Relaxed structures from a DFT study of the aqueous cleavage of the Zr-N bond of ZrF3-NH2 (a cluster model of the oxidised surface of a nitride of Zr) by HF2⁻; 3 further explicit waters

They can include metastable forms and fragments. Learned potentials proposed many of the starting structures.

The reactants' complex (5 F, 9 H, 1 N, 3 O and 1 Zr atoms, charge -1, singlet), relaxed in B3LYP-D4 in a continuum of water:
19
pbc="F F F"
F 2.142 -2.214 -0.745
Zr 1.058 -0.552 -0.975
F 1.723 -0.098 -2.795
F -0.552 -1.6 -1.705
N -0.448 1.266 -1.331
F 0.027 0.816 2.859
F 1.745 2.224 2.309
O -0.131 -0.831 0.903
O 2.146 0.706 0.082
O -2.578 -1.647 0.058
H -1.145 1.069 -2.055
H -0.97 1.501 -0.482
H -2.874 -2.533 0.314
H -0.079 -0.195 1.678
H -1.07 -1.131 0.808
H 0.918 1.566 2.598
H 2.087 1.31 0.849
H 0.038 2.121 -1.618
H -2.036 -1.777 -0.751

The products' complex (5 F, 9 H, 1 N, 3 O and 1 Zr atoms, charge -1, singlet), relaxed in B3LYP-D4 in a continuum of water:
19
pbc="F F F"
F 1.437 -0.187 -1.46
Zr 2.142 0.172 0.446
F 3.427 1.521 -0.382
F 0.696 1.618 0.638
N -1.837 1.065 -0.28
F 2.871 0.659 2.269
F 3.523 -1.286 0.223
O -1.855 -1.23 1.346
O -0.878 0.046 -2.758
O 0.801 -1.216 1.243
H -0.959 1.498 0.068
H 1.108 -2.092 1.518
H -2.611 1.734 -0.259
H -2.116 -1.088 2.268
H -0.852 -1.243 1.355
H -1.2 -0.84 -2.98
H 0.003 -0.099 -2.337
H -2.036 0.242 0.335
H -1.664 0.727 -1.252

An intermediate (5 F, 9 H, 1 N, 3 O and 1 Zr atoms, charge -1, singlet), relaxed in B3LYP-D4 in a continuum of water:
19
pbc="F F F"
F 1.444 2.645 -0.14
Zr 0.668 0.928 -0.793
F 1.057 1.327 -2.698
F 2.298 -0.2 -0.514
N -1.297 2.196 -1.208
F -0.543 -0.625 -1.211
F -1.301 -0.98 2.293
O -0.074 0.734 1.233
O -0.685 -2.813 0.489
O 2.107 -2.702 0.76
H -1.75 1.928 -2.087
H -1.111 3.202 -1.272
H -0.667 -0.078 1.74
H 0.109 1.429 1.883
H -0.96 -2.221 1.234
H -1.999 2.077 -0.471
H -0.691 -2.2 -0.272
H 2.268 -1.839 0.334
H 1.129 -2.809 0.698

An intermediate (5 F, 9 H, 1 N, 3 O and 1 Zr atoms, charge -1, singlet), relaxed in B3LYP-D4 in a continuum of water:
19
pbc="F F F"
F -1.809 1.875 -2.043
Zr -1.176 0.294 -1.001
F -0.76 -1.159 0.36
F 0.098 -0.396 -2.388
N -2.632 1.126 0.683
F 0.2 1.46 -0.069
F -2.759 -0.774 -1.591
O 2.62 0.371 0.689
O 2.84 -0.706 -1.901
O 1.401 -1.877 1.808
H -2.348 2.053 1.015
H -2.664 0.52 1.508
H -3.597 1.218 0.353
H 2.283 -0.421 1.168
H 2.848 -0.338 -0.987
H 1.902 -0.637 -2.161
H 1.805 0.866 0.469
H 1.186 -1.805 2.75
H 0.562 -1.671 1.339
